Computed values

CsLuZnTe3 in Cmcm; r2SCAN+rVV10 with independent particles and r2SCAN+rVV10's gap, where absorption reaches 1 per μm; photon energy at α = 1 × 10⁴ cm⁻¹: 2.16 eV
Rb2Te in P63/mmc; r2SCAN with independent particles and HSE06's gap, where absorption reaches 1 per μm (remark: 0.45 eV above the gap); photon energy at α = 1 × 10⁴ cm⁻¹: 2.63 eV
HgInGaSe2 in Pmn2_1; r2SCAN+rVV10 with independent particles and HSE06's gap, where absorption reaches 1 per μm; photon energy at α = 1 × 10⁴ cm⁻¹: 1.82 eV
2H-LiNbS2; an independent-particle absorption spectrum (r2SCAN+D3, shifted to HSE06's gap) (remark: by direct transitions alone, 0.88 eV above the indirect gap); photon energy at α = 1 × 10⁴ cm⁻¹: 2.02 eV
InTiO3 in P-31m; r2SCAN with independent particles and G0W0's gap, where absorption reaches 1 per μm (remark: by direct transitions alone, 0.79 eV above the indirect gap); photon energy at α = 1 × 10⁴ cm⁻¹: 4.50 eV
Sr5Hg7Ti12O36 in Immm; r2SCAN with independent particles and HSE06's gap, where absorption reaches 1 per μm; photon energy at α = 1 × 10⁴ cm⁻¹: 3.21 eV
MgInP3O9 in P-6c2, gap: HSE06, wavelength: 589, thickness: 500; r2SCAN with independent particles and HSE06's gap, where absorption reaches 1 per μm (remark: by direct transitions alone, 0.10 eV above the indirect gap); photon energy at α = 1 × 10⁴ cm⁻¹: 4.35 eV
SbSeBr in Pnma; an independent-particle absorption spectrum (r2SCAN+D4, shifted to HSE06's gap) (remark: by direct transitions alone, 0.35 eV above the indirect gap); photon energy at α = 1 × 10⁴ cm⁻¹: 2.27 eV